Computed values

| Formula | Space group | Method | Remark | Formation energy referenced to the Ama2 phases of CdIn2S4 and CdGa2S4 [meV/atom] |
|---|---|---|---|---|
| Cd2InGa3S8 | No. 5 | LDA | doubtful: it includes the strain energy of another functional's geometry | -11.03 |
| Cd2In3GaS8 | No. 5 | r²SCAN+D3(BJ) | doubtful: it includes the strain energy of another functional's geometry | 2.969 |